First-principles data

## amorphous In-Ga oxide (In:Ga = 1:2), Ga atom (bonded to 4 O; 2.40 Å from the defect) at interstitial H (charge +1; as a hydroxyl; nearest metals Ga at 2.2 Å, Ga at 2.4 Å, Ga at 2.5 Å, In at 2.9 Å and Ga at 3.3 Å)
DFT-r2SCAN results
remark: not checked against measurements; a learned potential made the glass; without the cell's charged background, about 0.2 eV higher per unit of positive charge; with the core hole its sign may differ
initial-state ΔBE(Ga 1s) vs. the Ga mean in the defect-free film: 0.34 eV
initial-state Ga 1s core-level binding energy shift relative to the same atom in the defect-free structure: 0.17 eV

## interstitial Si near the interface of Si4O5N2 on Si(001), interface 1, 1.6 Å deep in Si, 5 bonded Si neighbours when charged +2, 4 when charged -1
DFT-HSE06 results
remark: one site in one model; the defect moves or rebonds away from this site; its depth differs with its charge; this method missed its lab check
effective correlation energy U (negative for negative-U behavior), charge state +1: 0.30 eV

## reaction Hf(NH2)(Cp)* → HfCp(NH)* + H* on Hf/N-terminated HfN(100)
RPBE//rev-vdW-DF2 results
remark: the barrier may be too low, as DFT didn't follow the whole path
energy barrier for the surface reaction from the adsorbed initial state: 0.76 eV

## the reaction Ni(iPr-amd)2* → Ni(CH3CH(CH3)NC(CH3)NC(CH3)CH3)(iPr-amd)* + H* on Al-terminated Ni2Al3(10-11), iPr-amd: N,N'-diisopropylacetamidinate
harmonic transition-state theory on optB88-vdW//rev-vdW-DF2 results
remark: the same calculation in rev-vdW-DF2 missed its lab check on barriers; the barrier may be far too high, as the path may not begin at the reactant's lowest pose
log10(k_f/s⁻¹) at 200 °C: -1.4
log10(k_f/s⁻¹) at 300 °C: 1.1
log10(k_f/s⁻¹) at 400 °C: 3.0
log10 of the reverse reaction rate per site in s⁻¹ at unit coverages and 300 °C: -2.0
log10 of the reaction probability per incident gas molecule at 300 °C: 0.0